{"formula": "reaction Ru(Me-amd)2(CO)2* → Ru(Me-amd)2(CO)* + CO* on Ru(0001) precovered with 5.0 H per nm²", "case": "1.59 nm² cell, Me-amd: N,N'-dimethylacetamidinate", "xc": "RPBE//rev-vdW-DF2", "remark": "the search may have missed a lower arrangement of the layer", "activation barrier from the adsorbed reactant [eV]": 0.62, "energy of the transition state relative to the gas-phase reactant [eV]": 0.53, "energy of the transition state less that on the clean surface, both relative to the gas [eV]": 0.27}
{"formula": "β-Ga₂O₃", "case": "H–Si defect pair (Hᵢ–Si_{Ga}), charge 0, on the Ga site with 4 O at 1.84 to 1.87 Å", "xc": "DFT (r2SCAN)", "remark": "such values missed their lab check", "initial-state O 1s binding-energy shift from the perfect crystal (one atom 3.6 Å from the defect's centre) [eV]": 0.12}
{"formula": "BCl3 adsorbed on α-quartz SiO2(0001) with 9.7 geminal silanols per nm²", "case": "coverage 0.70 per nm², intact", "xc": "ωB97M-V//r²SCAN+rVV10", "remark": "the same calculation in r2SCAN+rVV10 missed its lab check", "adsorption energy (negative if bound) [eV]": -0.74}
{"formula": "Cu adatom on the Al/Cu-terminated (201̄) surface of C2/m CuAl", "case": "ideal cut, cell with β = 125°", "xc": "DFT (r2SCAN)", "remark": "not checked against measurements; a lower path may exist; a lower form of the defect may exist; another, rearranged cut of this plane is lower; this ideal face wouldn't be stable in equilibrium", "Vineyard attempt frequency (across [0-10]) [THz]": 16, "magnitude of the saddle's imaginary frequency (across [0-10]) [THz]": 1.9}